At the r2SCAN meta-GGA level, Y substituting for Hf in HfGeO4 (space group I41/a) (1 in 4) shows a cell parameter a of 4.891 angstrom, a c-axis lattice parameter of 10.69 angstrom, an average distance from the dopant site to its 8 nearest neighbors of 2.317 angstrom and a relative change in volume per atom of 3.122 %.

At the r2SCAN meta-GGA level, Fe2AlB2 (space group P4/mbm) shows a cell parameter a of 5.547 angstrom and a c-axis lattice parameter of 2.859 angstrom.

According to DFT (PBEsol), InSnSb (space group P63mc) has a cell parameter a of 4.242 angstrom, a c-axis lattice parameter of 11.09 angstrom, a ρ of 6.824 g/cc, an average distance from each atom to its closest neighbor of 3.018 angstrom and a minimum atomic pair distance r_min of 2.990 angstrom.

According to r2SCAN meta-GGA, NaTlSbCl6 (space group P312) has a cell parameter a of 6.930 angstrom and a c-axis lattice parameter of 6.705 angstrom.